Calculated properties

Q: What does PET-OMat-S (machine-learned potential) give for Sc2MoMn in P4mm?
A: The Hill shear modulus is 46.75 GPa, the Hill Young's modulus EH is 118.0 GPa, the elastic constant C11 is 204.3 GPa, the elastic constant C12 is 30.08 GPa, the elastic constant C13 is 56.32 GPa and the elastic constant C33 is 89.86 GPa.

Task: estimate the r2SCAN+rVV10 result for a neutral F-site vacancy (next to 1 Li) in Li2CaHfF8 in I-4 (24 atoms/cell).
Answer: net spin magnetisation per cell 1 μB and largest atomic spin magnetic moment 0.152 μB

Q: What does HSE06 give for Re incorporated on the Ta sublattice in trirutile ZnTa2O6 (site fraction 1/8) (remark: doubtful)?
A: The calculated widest band gap in the vicinity of the Fermi level is 1.341 eV.
Experiment gives undoped ZnTa2O6 (Pbcn) a band gap of 4.36 eV.

Task: estimate the PBEsol result for As incorporated on the O sublattice in tetragonal NiRh2O4 (site fraction 1/16).
Answer: substitution energy E_sub 2.3 eV

Task: estimate the HSE06+D3(BJ) result for Bi2Sb2SeTe5 in C2/m.
Answer: calculated widest band gap in the vicinity of the Fermi level 0.389 eV and calculated ε(lowest unoccupied) − ε(highest occupied) 0.389 eV

Q: What does BEEF-vdW give for Ti3Co2Si3 in Cmcm?
A: The density of states N(E) averaged over approximately EF ± 0.4 eV is 0.805 states/eV per atom.

Task: estimate the HSE06 result for the CaIrFeGe2(100) surface in I-4m2 (4.1 Å slab).
Answer: calculated Eg 0.0 eV

Q: What does PBEsol+DMFT give for a neutral In-site vacancy (next to 3 Cu, 6 In and 2 Ni) in NiCuIn3 in P3m1 (30 atoms/cell)?
A: The largest paramagnetic-state d-shell local moment at long times is 0.038 μB and the largest instantaneous d-electron local moment is 0.946 μB.